Calculated properties

[r2SCAN+rVV10] LuPdAl (space group P-62m): ΔHf = -0.91 eV/atom